r²SCAN on HSE06 geometries run on 4H-silicon carbide, vacancy–Sc defect pair (V_C–Sc_Si), 4H polytype, charge -2, spin 1/2, on the hexagonal site of C and the quasi-cubic site of Si, about Cs symmetry, nucleus: Si with 4 C at 1.88 to 1.89 Å, 5.15 Å from the atom with the most spin, mean of 2 alike (remark: the isotropic part lacks core polarization) finished: isotropic part of the ²⁹Si hyperfine tensor = -36.3 MHz, b(²⁹Si) (A∥ = a + 2b) = -3.55 MHz
r²SCAN on HSE06 geometries run on diamond cubic silicon (space group Fd-3m, no. 227), In–Au defect pair (In_Si–Au_Si), charge -1, spin 1/2, about Cs symmetry, nucleus: Si with 4 Si at 2.35 to 2.37 Å, 2.36 Å from the atom with the most spin, mean of 2 alike (remark: the isotropic part lacks core polarization) finished: isotropic part of the ²⁹Si hyperfine tensor = -15.6 MHz, b(²⁹Si) (A∥ = a + 2b) = -3.38 MHz